DFT results

Q: What does G0W0 with spin-orbit coupling give for HgZn7P8Se8S16 in C2?
A: The computed electronic band gap is 2.71 eV.